Calculated properties

* 4H-carborundum, H–Cl defect pair (H$_\text{i}$–Cl$_\text{C}$), 4H polytype, charge -1, spin 1/2, on the hexagonal site of C, about C1 symmetry, nucleus: Cl with 3 Si at 2.15 to 2.47 Å, part of the defect, 2.47 Å from the atom with the most spin: DD-PBE0 on HSE06 geometries (remark: the isotropic part lacks core polarization) isotropic ³⁵Cl hyperfine coupling a 17.3 MHz, axial ³⁵Cl hyperfine coupling b (A∥ = a + 2b) 2.70 MHz
* carbon (space group Fd$\bar{3}$m), Cl substitutional, charge -1, spin 1, about C2v symmetry, nucleus: Cl with 4 C at 1.73 to 2.08 Å, part of the defect, 2.08 Å from the atom with the most spin: DD-PBE0 on HSE06 geometries (remark: the isotropic part lacks core polarization) isotropic ³⁵Cl hyperfine coupling a 250 MHz, axial ³⁵Cl hyperfine coupling b (A∥ = a + 2b) -17.4 MHz
* baddeleyite (zirconium(IV) oxide), Cl incorporated on the O sublattice, charge +2, spin 1/2, on the O site with 3 Zr at a mean 2.09 Å, about C1 symmetry, nucleus: Cl with 2 O at 2.40 to 2.60 Å and 4 Zr at 2.45 to 2.95 Å, part of the defect, 2.4 Å from the atom with the most spin: HSE06 (remark: this charge is never the stable one; the isotropic part lacks core polarization; in a test radical the isotropic part was over 25% off the all-electron value) isotropic ³⁵Cl hyperfine coupling a 48.8 MHz, axial ³⁵Cl hyperfine coupling b (A∥ = a + 2b) 32.5 MHz